First-principles data

Calculations on ZrPtGa (P6₃/mmc) (ε_[112̄0] = +0.75%, uniaxial) with r²SCAN (remark: without LO-TO splitting) yield a highest Γ-point phonon frequency of 254 cm-1.
Calculations on Ac2Lu2Te5S (Cm) (-2.4% biaxial strain in the (010) plane) with PET-MAD-S 1.6 (machine-learned potential) yield a lowest optical phonon frequency at Γ (imaginary shown as negative) of 39.23 cm-1.